Calculated properties

[DFT (r2SCAN)] Ca4In2Sn5 in P2/m: absorption of a small sphere in water (400 to 700 nm) = 17 μm²/μm³, absorption of a small sphere in water (700 to 1350 nm) = 2.9 μm²/μm³
[r²SCAN+rVV10] LaSmNBr3 in C2/m, #12: mean Bader basin volume (La) = 21.0 Å³, mean Bader basin volume (Sm) = 17.9 Å³, mean Bader basin volume (N) = 18.2 Å³, mean Bader basin volume (Br) = 35.9 Å³